With RPBE, we obtain for an ordered alloy with antimony at a site fraction x = 1/8 on the nitrogen sublattice of AlN (space group P63mc) (hexagonal wurtzite, P3m1-symmetric Al8N7Sb simulation cell with no net charge) a mean lattice constant a (of the host's cell) of 3.308 Å and a mean lattice constant c (of the host's cell) of 5.303 Å. Calculations on an ordered alloy with beryllium at a site fraction x = 1/16 on the silicon sublattice of Si (space group Fd-3m) (neutral Si15Be supercell, space group F-43m) with RPBE yield a mean lattice constant a (of the host's cell) of 5.459 Å. With DFT-r2SCAN, we obtain for an ordered alloy with boron at a site fraction x = 1/16 on the germanium sublattice of Ge (space group Fd-3m) (neutral Ge15B supercell, space group F-43m) a mean lattice constant a (of the host's cell) of 5.568 Å and a volume change per B atom (from the pure host) of -21.5 Å³.